Computed values

intermediate of the gas-phase oxidative addition Ru(dmbd)(CO)2 + H2 → RuH2(dmbd)(CO)2, singlet, with both the old and the new bonds; dmbd: 2,3-dimethylbutadiene by ωB97M-V//ωB97X-D3(BJ) (remark: not checked against measurements) -> enthalpy at 298 K relative to the separated reactants -77.8 kJ/mol
4H-silicon carbide, substitutional tungsten on the silicon site, 4H polytype, charge -1, spin 3/2, on the hexagonal site of Si, about C3v symmetry, nucleus: Si with 4 C at 1.85 to 1.90 Å, 3.05 Å from the atom with the most spin, mean of 3 alike by DD-PBE0 on HSE06 geometries (remark: the isotropic part lacks core polarization) -> isotropic ²⁹Si hyperfine coupling a -24.0 MHz, axial ²⁹Si hyperfine coupling b (A∥ = a + 2b) 0.67 MHz
Cl atom adsorbed on the Cu(111) surface by rev-vdW-DF2 -> zero-point energy change on adsorption 0.03 eV, net Bader charge on the adsorbate -0.50 e, work function change on adsorption (one adsorbate per 0.9 nm²) 0.09 eV, highest harmonic wavenumber of the adsorbate 214 cm-1
CH3CH(CH3)NC(CH3)NC(CH3)CH3 adsorbed on Co/Si-terminated CoSi(100) by rev-vdW-DF2 (remark: this method missed its lab check on binding energies) -> harmonic free energy of adsorption at 10 Pa (200 °C) -1.04 eV, harmonic free energy of adsorption at 10 Pa (300 °C) -0.69 eV, harmonic free energy of adsorption at 10 Pa (400 °C) -0.35 eV